- Mg2ZnAl intermetallic (Amm2): SOGGA density of states within about 0.2 eV of the Fermi level 0.385 states/eV per atom, mean Fermi velocity 9.148 10⁵ m/s, shear modulus (Hill average) 26.63 GPa, Young's modulus (Hill average) 69.06 GPa, energy relative to the P63/mmc structure -65.28 meV/atom, Poisson's ratio (Hill average) 0.296
- Mg3Se2S (Pm): PET-OMAD-S (machine-learned potential) volume 24.9 Å³/atom
- Fe8Co4PbGe3 (P-43m): DFT-PBEsol density of states within about 0.4 eV of the Fermi level 0.726 states/eV per atom, spin polarisation near the Fermi level -12.60 %, shear modulus (Hill average) 78.03 GPa, Young's modulus (Hill average) 208.0 GPa, elastic constant C11 257.9 GPa, elastic constant C12 182.1 GPa
- Mg2In2S3Te2 (P-3m1): rev-vdW-DF2 bulk modulus 32 GPa
- Co3Ni4 intermetallic (I4/mmm): PET-OMat-S (machine-learned potential) lowest optical phonon at the zone centre (negative if imaginary) 95.53 cm⁻¹
- SrLiSeF (P4/nmm): DFT-r2SCAN theoretical band gap 3.74 eV
- V4Mn5 intermetallic (I4/mmm): OFR2 density of states within about 0.2 eV of the Fermi level 0.913 states/eV per atom
- Pb2YNbO6 (C2/m), +1.6% biaxial strain in the (001) plane: DFT-PBEsol energy relative to the unstrained cell 4.160 meV/atom, mean in-plane stress, positive in tension 3.011 GPa
- ordered BePbS0.5Se1.5 (P3m1): M05-2X theoretical band gap 2.73 eV
- zinc blende Si0.5Ge0.5, under uniaxial strain of +2% in the [001] direction: PET-OMat-S (machine-learned potential) volume 22.2 Å³/atom
- AgTeS2 (Pmn2_1), +1% equibiaxial strain in (010): r²SCAN+SOC (remark: doubtful: the average over energy may be far from the value at the Fermi level itself, and can even change the other way) density of states within about 0.2 eV of the Fermi level 0.183 states/eV per atom
- FeNi5 intermetallic (P4/mmm): AM05 net magnetic moment 0.94 μB/atom